First-principles data

B2 Fe4 P1 Ru1 [I4/mcm] by DFT-PBE => E_form -0.3 eV per atom
In2 Pt8 Te1 [P4/mmm] by DFT-PBEsol => E_form -0.3 eV per atom
C2 Ge1 Sn2 [Imm2] by DFT-PBE (remark: doubtful: it includes the strain energy of another functional's geometry) => E_form 0.9 eV per atom
HfSnO4 [Cm] by DFT-PBEsol => E_form -2.5 eV per atom
Ge1 W1 [Pmma] by DFT (LDA) (remark: doubtful: it includes the strain energy of another functional's geometry) => E_form 0.3 eV per atom
C1 O8 Si3 [C2/m] by DFT-PBE => E_form -1.7 eV per atom
Al1 C2 Cr4 Sn1 [P-6m2] by PET-OMat-S (machine-learned potential) => E_form -0.1 eV per atom
C2 Ga1 Mg1 Sc1 [P-4m2] by DFT-PBEsol => E_form 0.5 eV per atom